First-principles data

1. Cl6KNa2Y (R3, rhombohedral): DFT-PBEsol (remark: without LO-TO splitting) highest phonon wavenumber at q = 0 (without LO–TO splitting) 263 cm^-1
2. Au3CoIn4 (P-3m1, trigonal): PET-OMat-S (machine-learned potential) (remark: without LO-TO splitting) highest phonon wavenumber at q = 0 (without LO–TO splitting) 215 cm^-1
3. Pd3S8V2 (P-3m1, trigonal): rVV10 (remark: without LO-TO splitting) highest phonon wavenumber at q = 0 (without LO–TO splitting) 550 cm^-1
4. CdCs2Sb2Sr (P-4m2, tetragonal): DFT-PBEsol (remark: without LO-TO splitting) highest phonon wavenumber at q = 0 (without LO–TO splitting) 162 cm^-1
5. MgPbSe2 (Pmmn, orthorhombic): rev-vdW-DF2 (remark: without LO-TO splitting) highest phonon wavenumber at q = 0 (without LO–TO splitting) 324 cm^-1
6. Ag2CuSn4 (C2/m, monoclinic): PET-OMat-S (machine-learned potential) (remark: without LO-TO splitting) highest phonon wavenumber at q = 0 (without LO–TO splitting) 163 cm^-1
7. Pb3ZnSe3Te (Pmm2): MACE-MPA-0 (machine-learned potential) (remark: without LO-TO splitting) highest phonon wavenumber at q = 0 (without LO–TO splitting) 159 cm^-1
8. ordered K0.5Rb2.5AgBr2 (C2/m, monoclinic): PET-MAD-S 1.6 (machine-learned potential) (remark: without LO-TO splitting) highest phonon wavenumber at q = 0 (without LO–TO splitting) 99 cm^-1
9. Cd2PbSn2Te5 (I4mm, tetragonal): PET-OMat-S (machine-learned potential) (remark: without LO-TO splitting) highest phonon wavenumber at q = 0 (without LO–TO splitting) 117 cm^-1
10. Au3GaMn (P21/m, monoclinic): SevenNet-0 (machine-learned potential) (remark: without LO-TO splitting) highest phonon wavenumber at q = 0 (without LO–TO splitting) 157 cm^-1
11. AlCo2Mo2 (Immm, orthorhombic): SevenNet-0 (machine-learned potential) (remark: without LO-TO splitting) highest phonon wavenumber at q = 0 (without LO–TO splitting) 384 cm^-1
12. ZrRhGa (Pnma): DFT-HSE06 (remark: without LO-TO splitting) highest phonon wavenumber at q = 0 (without LO–TO splitting) 276 cm^-1
13. Fe2La3Sn7 (Cmmm, orthorhombic): SevenNet-l3i5 (machine-learned potential) (remark: without LO-TO splitting) highest phonon wavenumber at q = 0 (without LO–TO splitting) 225 cm^-1
14. PCl5 (phosphorus pentachloride) (P21/c, monoclinic): rVV10 (remark: without LO-TO splitting) highest phonon wavenumber at q = 0 (without LO–TO splitting) 534 cm^-1
15. CdIn3Mg4 (P4/mmm, tetragonal): PET-OMat-S (machine-learned potential) (remark: doubtful: it relaxed to a cell whose proportions differ from the given one's by over 8%; without LO-TO splitting) highest phonon wavenumber at q = 0 (without LO–TO splitting) 185 cm^-1
16. Se4SiY5 (I4/m, tetragonal): DFT-PBEsol (remark: without LO-TO splitting) highest phonon wavenumber at q = 0 (without LO–TO splitting) 324 cm^-1
17. Co4TaZr3 (Pmmm, orthorhombic): MACE-MPA-0 (machine-learned potential) (remark: without LO-TO splitting) highest phonon wavenumber at q = 0 (without LO–TO splitting) 177 cm^-1
18. Cd6Co (R-3, rhombohedral): DFT-PBEsol (remark: without LO-TO splitting) highest phonon wavenumber at q = 0 (without LO–TO splitting) 153 cm^-1
19. V2Co3Ni3 (Pmmm): PET-OMat-S (machine-learned potential) (remark: without LO-TO splitting) highest phonon wavenumber at q = 0 (without LO–TO splitting) 274 cm^-1
20. Pb2BiNbO6 (C2/m): DFT-PBEsol (remark: without LO-TO splitting) highest phonon wavenumber at q = 0 (without LO–TO splitting) 719 cm^-1
21. Cu3HgPd (C2/c, monoclinic): DFT-PBEsol (remark: without LO-TO splitting) highest phonon wavenumber at q = 0 (without LO–TO splitting) 225 cm^-1
22. FeNiPd2 (P4/mmm, tetragonal): DFT-PBEsol (remark: without LO-TO splitting) highest phonon wavenumber at q = 0 (without LO–TO splitting) 238 cm^-1
23. Ag2Se3 (Fdd2, orthorhombic): DFT-PBEsol (remark: without LO-TO splitting) highest phonon wavenumber at q = 0 (without LO–TO splitting) 212 cm^-1
24. CsRbBrI (P4/mmm): PET-OMAD-S (machine-learned potential) (remark: without LO-TO splitting) highest phonon wavenumber at q = 0 (without LO–TO splitting) 82 cm^-1